Computed values

Tl2SiCl6 (space group P63mc, no. 186) / r2SCAN+rVV10 / E_f -1.33 eV atom⁻¹
Ca5Sb (space group P63/mmc, no. 194) / r2SCAN / density 1.99 g/cc / cohesive energy per atom 2.46 eV atom⁻¹
PdNiCo2 (space group P4/nmm, no. 129) / r2SCAN / density 9.85 g/cc / decomposition energy ΔEd (compound minus competing phases) 67 meV/atom / cohesive energy per atom 4.51 eV atom⁻¹ / total density of states (TDOS) at EF 0.80 per eV per atom
NiCuTl2F6 (space group P4/mbm, no. 127) / r2SCAN+rVV10 / maximum altermagnetic spin splitting 0.17 eV / avg. altermagnetic splitting ΔE_avg 0.017 eV / energy of the lowest non-altermagnetic order relative to the lowest altermagnetic order 8.3 meV per magnetic atom
strontium tungstate (space group I41/amd, no. 141) / HSE06 / theoretical band gap 6.15 eV
B3O4F (space group Cmc21), no spin / r2SCAN+rVV10 / theoretical band gap 7.43 eV
NpCuSrN3 (space group Cmcm, no. 63) / r2SCAN / E_f -0.96 eV atom⁻¹
molybdenum ferrite (space group Imma, no. 74) / r2SCAN+U / E_f -1.67 eV atom⁻¹
ZrCu3LiSe4 (space group P-43m, no. 215) / PBE / atomic volume 22.3 Å³ per atom
Mo3Li5O8 (space group R3m, no. 160) / r2SCAN / total magnetic moment per atom 0.06 μ_B/atom
MnCrO4H2 (space group Fdd2, no. 43) / r2SCAN+U / theoretical min. direct gap 0.90 eV
Ca2H3Br (space group R-3m, no. 166) / HSE06 / theoretical band gap 1.13 eV